Computed values

Compound; Space group; System; Functional; Remark; Result
LiAg7O4; C2/m; +3% biaxial strain in the (100) plane, other dimensions held; PBEsol; -; "average nearest-neighbor distance ⟨dNN⟩ 2.015 angstrom; minimum first-shell coordination distance d_min of Ag 2.063 angstrom; longest center-to-vertex distance in the Ag coordination polyhedron 2.095 angstrom"
BiSbSTe2; -; nanosheet, under an in-plane biaxial strain of +1%; PBE; -; "average nearest-neighbor distance ⟨dNN⟩ 2.982 angstrom; thickness d from the bottommost to the topmost atom 6.953 angstrom; minimum first-shell coordination distance d_min of Bi 2.991 angstrom; longest center-to-vertex distance in the Bi coordination polyhedron 3.080 angstrom"
TiHfCN; P4/mmm; (001) in-plane biaxial strain of +2%, no out-of-plane cell relaxation; PBEsol; -; "average nearest-neighbor distance ⟨dNN⟩ 2.228 angstrom; minimum first-shell coordination distance d_min of C 2.228 angstrom; longest center-to-vertex distance in the C coordination polyhedron 2.241 angstrom"
MnCoPdNi; Pmmm; (001) in-plane biaxial strain of +1%, no out-of-plane cell relaxation; PBEsol; -; "average nearest-neighbor distance ⟨dNN⟩ 2.577 angstrom; minimum first-shell coordination distance d_min of Co 2.577 angstrom; longest center-to-vertex distance in the Co coordination polyhedron 2.591 angstrom"
ordered In0.5Al0.5N; P3m1; (0001) in-plane biaxial strain of +2%, no out-of-plane cell relaxation; PBE; -; "average nearest-neighbor distance ⟨dNN⟩ 1.991 angstrom; minimum first-shell coordination distance d_min of N 1.893 angstrom; longest center-to-vertex distance in the N coordination polyhedron 2.227 angstrom"
AgNO3; R-3c; lattice parameters set to NaNO3 values; LDA; -; "average nearest-neighbor distance ⟨dNN⟩ 1.463 angstrom; average distance from the Ag site to its 6 nearest neighbors 2.310 angstrom"
GaSBr; -; nanosheet, lattice parameters set to CrSBr values; PBEsol; -; "average nearest-neighbor distance ⟨dNN⟩ 2.424 angstrom; thickness d from the bottommost to the topmost atom 5.808 angstrom; average distance from the Ga site to its 6 nearest neighbors 2.449 angstrom"
Pt2CuAl2; P3m1; lattice parameters set to Ni2CuAl2 values; PBEsol; -; "average nearest-neighbor distance ⟨dNN⟩ 2.324 angstrom; average distance from the Pt site to its 11 nearest neighbors 2.518 angstrom"
PtIrAlAs; Pmn2_1; lattice parameters set to PtNiAlAs values; PBE; -; "average nearest-neighbor distance ⟨dNN⟩ 2.481 angstrom; average distance from the Ir site to its 10 nearest neighbors 2.677 angstrom"
Pd8PI; P-4; uniaxially strained by +2% along [110], zero transverse strain; PBE; -; "average nearest-neighbor distance ⟨dNN⟩ 2.415 angstrom; minimum first-shell coordination distance d_min of Pd 2.354 angstrom; longest center-to-vertex distance in the Pd coordination polyhedron 2.423 angstrom"
ordered Sn0.25Ge0.75O2; C2; lattice parameters set to SnSi3O8 values; PBEsol; -; "average nearest-neighbor distance ⟨dNN⟩ 1.771 angstrom; average distance from the Ge site to its 4 nearest neighbors 1.756 angstrom"
V6PN2; P-31m; under +6.75% shear between [11-20] and [1-100]; PBEsol; -; "average nearest-neighbor distance ⟨dNN⟩ 1.998 angstrom; minimum first-shell coordination distance d_min of N 1.970 angstrom; longest center-to-vertex distance in the N coordination polyhedron 1.983 angstrom"
sinoite (Si2N2O); -; uniaxially strained by +2% along [100], zero transverse strain; PBE; -; "average nearest-neighbor distance ⟨dNN⟩ 1.686 angstrom; minimum first-shell coordination distance d_min of O 1.651 angstrom; longest center-to-vertex distance in the O coordination polyhedron 1.651 angstrom"
BVO4; I-4; uniaxially strained by +1.6% along [110], zero transverse strain; PBEsol; -; "average nearest-neighbor distance ⟨dNN⟩ 1.500 angstrom; minimum first-shell coordination distance d_min of O 1.459 angstrom; longest center-to-vertex distance in the O coordination polyhedron 1.460 angstrom"
TiN; Fm-3m; lattice parameters set to ZrN values; PBEsol; -; "average nearest-neighbor distance ⟨dNN⟩ 2.276 angstrom; average distance from the Ti site to its 6 nearest neighbors 2.276 angstrom"
NaNbO3; R3m; -; r2SCAN; doubtful; average nearest-neighbor distance ⟨dNN⟩ 2.016 angstrom
MnVO4; Cmmm; +2% biaxial strain in the (001) plane, other dimensions held; PBE; -; "average nearest-neighbor distance ⟨dNN⟩ 1.917 angstrom; minimum first-shell coordination distance d_min of V 1.916 angstrom; longest center-to-vertex distance in the V coordination polyhedron 1.963 angstrom"
MnPO4; Cmcm; +2% biaxial strain in the (001) plane, other dimensions held; PBE; -; "average nearest-neighbor distance ⟨dNN⟩ 1.610 angstrom; minimum first-shell coordination distance d_min of P 1.544 angstrom; longest center-to-vertex distance in the P coordination polyhedron 1.575 angstrom"
Sr4GeBr4; P-43m; lattice parameters set to Ca4GeBr4 values; PBEsol; -; "average nearest-neighbor distance ⟨dNN⟩ 2.911 angstrom; average distance from the Sr site to its 5 nearest neighbors 2.946 angstrom"
ordered MoS0.25Se1.75; Cm; (100) in-plane biaxial strain of +2.4%, no out-of-plane cell relaxation; PBE+D3(BJ); -; "average nearest-neighbor distance ⟨dNN⟩ 2.512 angstrom; minimum first-shell coordination distance d_min of Mo 2.420 angstrom; longest center-to-vertex distance in the Mo coordination polyhedron 2.556 angstrom"
LaLuO3; P3m1; uniaxially strained by +1.6% along [0001], zero transverse strain; PBE; doubtful; "average nearest-neighbor distance ⟨dNN⟩ 2.286 angstrom; minimum first-shell coordination distance d_min of O 2.155 angstrom"
TaPd3; Fmmm; on the lattice of VPd3; PBE; -; "average nearest-neighbor distance ⟨dNN⟩ 2.737 angstrom; average distance from the Ta site to its 12 nearest neighbors 2.751 angstrom"
Sc2GaN3; Immm; uniaxially strained by +3.6% along [100], zero transverse strain; PBEsol; -; "average nearest-neighbor distance ⟨dNN⟩ 2.214 angstrom; minimum first-shell coordination distance d_min of Ga 2.205 angstrom; longest center-to-vertex distance in the Ga coordination polyhedron 2.233 angstrom"
MnNiB2P2; Pm; (010) in-plane biaxial strain of +2.4%, no out-of-plane cell relaxation; PBEsol; -; "average nearest-neighbor distance ⟨dNN⟩ 2.039 angstrom; minimum first-shell coordination distance d_min of P 1.986 angstrom; longest center-to-vertex distance in the P coordination polyhedron 2.457 angstrom"